Simulation summary

formula, symmetry, system, theory, remark, result
3C-SiC, #216, "Mo atom occupying a Si lattice site (Mo_Si), 3C polytype, charge +1, spin 1/2, about D2d symmetry, nucleus: C with 4 Si at 1.87 to 1.89 Å, 4.77 Å from the atom with the most spin, mean of 8 alike", HSE06, -, isotropic ¹³C hyperfine coupling a 2.70 MHz; axial ¹³C hyperfine coupling b (A∥ = a + 2b) 0.38 MHz; net spin on the atom (in its Voronoi cell) 0.003 electrons; net p spin on the atom (in its PAW sphere) 0.001 electrons
C, #227, "substitutional Na (Na_C), charge -1, spin 1, about C2v symmetry, nucleus: C with 4 C at 1.52 to 1.54 Å, 3.65 Å from the atom with the most spin, mean of 6 alike", r2SCAN on HSE06 geometries, in a test radical the isotropic part was over 25% off the all-electron value, isotropic ¹³C hyperfine coupling a 5.48 MHz; axial ¹³C hyperfine coupling b (A∥ = a + 2b) 0.89 MHz